At the PBE+D4 level, In4P2AsSb (P-4m2) (at 6 GPa) shows a frequency of the lowest Γ-point optical mode (negative values denote imaginary frequencies) of 31.13 cm-1.
At the HSE03 level, Ti2N2O (Cmc21, orthorhombic) (+2% strain along [100], no Poisson relaxation) shows a theoretical E_g of 2.95 eV.
At the PET-OMAD-S (machine-learned potential) level, CdSn2SSe2 (P3m1, trigonal) shows an atomic volume of 24.0 Å³ per atom.
At the DFT-PBEsol level, ordered AlP0.25As0.75 (Pmm2, orthorhombic) shows an electron effective mass of 0.30 mₑ.
At the DFT-PBEsol level, LaLuAl2O6 (I-42m, tetragonal) (+1.2% biaxial strain parallel to (100)) shows an atomic volume of 10.5 Å³ per atom.
According to PET-OMat-S (machine-learned potential), ZrSn3S8 (R-3m, rhombohedral) (uniaxial strain ε = +1.2% along [0001]) has an atomic volume of 24.5 Å³ per atom.
At the DFT-r2SCAN level, 4H-SiC (P63mc) (-2.4% biaxial strain in the (0001) plane, other dimensions held) shows an energy relative to the unstrained structure of 25.14 meV atom⁻¹ and an avg. in-plane stress (+ = tension) of -17.01 GPa.
At the DFT-r2SCAN level, TiGe (F-43m, cubic) shows a ΔE relative to P63/mmc of 577.5 meV atom⁻¹.